Calculated properties

Ti3Pd5 [P4/mmm] | LDA (remark: doubtful: it includes the strain energy of another functional's geometry) | ΔH_f: -0.62 eV/atom
Ca2Lu2O5 [P4/mmm] | SOGGA | ΔH_f: -2.95 eV/atom